Crystal; Space group; System; Theory; Remark; Result
cubic GaAs; -; Ga–Si defect pair (Ga_{As}–Si_{As}), lowest-energy configuration for each charge state; DD-r2SCAN; the spin is unsure; "lowest principal value of the elastic dipole tensor for q = +1, EF = E_VBM (positive = expansive) -1.8 eV; middle eigenvalue of the elastic dipole tensor, charge state +1, EF at the valence band maximum (positive for lattice expansion) 5.1 eV; largest principal value of the elastic dipole tensor in charge state +1 with the Fermi level at the VBM (positive for lattice expansion) 5.3 eV"
wurtzite ZnO; P63mc; Ag on Zn's site, in its lowest form at each charge; DD-r2SCAN; not checked against measurements; "lowest principal value of the elastic dipole tensor for q = +1, EF = E_VBM (positive = expansive) 5.0 eV; middle eigenvalue of the elastic dipole tensor, charge state +1, EF at the valence band maximum (positive for lattice expansion) 6.9 eV; largest principal value of the elastic dipole tensor in charge state +1 with the Fermi level at the VBM (positive for lattice expansion) 12.0 eV"
bixbyite In2O3; -; W–Zn defect pair (W_{In}–Zn_{In}), lowest-energy configuration for each charge state; r2SCAN; not checked against measurements; "lowest principal value of the elastic dipole tensor for q = +2, EF = E_VBM (positive = expansive) -6.4 eV; middle eigenvalue of the elastic dipole tensor, charge state +2, EF at the valence band maximum (positive for lattice expansion) -4.4 eV; largest principal value of the elastic dipole tensor in charge state +2 with the Fermi level at the VBM (positive for lattice expansion) -2.0 eV"
baddeleyite (ZrO2); -; Mg–Y defect pair (Mg_{Zr}–Y_{Zr}), lowest-energy configuration for each charge state; HSE06; "the pair may not be bound; not checked against measurements"; "lowest principal value of the elastic dipole tensor for q = -3, EF = E_VBM (positive = expansive) 2.5 eV; middle eigenvalue of the elastic dipole tensor, charge state -3, EF at the valence band maximum (positive for lattice expansion) 7.3 eV; largest principal value of the elastic dipole tensor in charge state -3 with the Fermi level at the VBM (positive for lattice expansion) 19.7 eV"